DFT results

## carbon ditelluride (P4_2/mnm, tetragonal)
mTASK results
remark: doubtful
harmonic average of the effective mass of holes over crystal directions: 1.191 m_e

## Mg2MoO5 (Cmcm), at 5 GPa
TASK results
harmonic average of the effective mass of holes over crystal directions: 1.691 m_e

## Ag2AlGaTe4 (I-4, tetragonal)
r2SCAN meta-GGA results
harmonic average of the effective mass of holes over crystal directions: 0.246 m_e

## Cs4Ca2Cl4IBr3 (Amm2, orthorhombic), ε_[010] = -0.5%, uniaxial
DFT-LDA results
remark: doubtful
harmonic average of the effective mass of holes over crystal directions: 1.711 m_e

## YGaH4F2 (I4/mmm)
DFT (PBEsol) results
remark: doubtful
harmonic average of the effective mass of holes over crystal directions: 0.482 m_e

## Sn4H8N2S2 (C2/c, monoclinic)
r2SCAN+rVV10+SOC results
harmonic average of the effective mass of holes over crystal directions: 2.428 m_e

## CNAS (Ca3Al3Si2NbO14)
DFT-LDA results
remark: doubtful
harmonic average of the effective mass of holes over crystal directions: 2.975 m_e

## B1 strontium monoxide, under biaxial strain of +3% in the (110) plane
TASK results
harmonic average of the effective mass of holes over crystal directions: 1.096 m_e

## BaGa4O7 (Pmn2_1, orthorhombic), under biaxial strain of +0.5% in the (001) plane
r2SCAN meta-GGA results
harmonic average of the effective mass of holes over crystal directions: 1.655 m_e
strain energy per atom: 0.091 meV/atom
mean biaxial stress (tension positive): 0.444 GPa

## C6Br4O6Ru2 (C2/m, monoclinic), shear strain of +1.2% between the [100] and [010] directions
GAM results
remark: doubtful
harmonic average of the effective mass of holes over crystal directions: 5.853 m_e

## InAl4As4Sb (R3m, rhombohedral), under biaxial strain of -1% in the (0001) plane
r2SCAN meta-GGA results
harmonic average of the effective mass of holes over crystal directions: 0.269 m_e
strain energy per atom: 2.383 meV/atom
mean biaxial stress (tension positive): -1.522 GPa

## MgNa2SnSe4 (I-4, tetragonal)
PBEsol+SOC results
harmonic average of the effective mass of holes over crystal directions: 0.520 m_e